Calculated properties

| Crystal | Space group | Case | Functional | Calculated band gap [eV] |
|---|---|---|---|---|
| (10-10)-oriented F6NiSn2 surface | P-3, no. 147 | t_film = 10.1 Å | HSE06 hybrid DFT | 4.25 |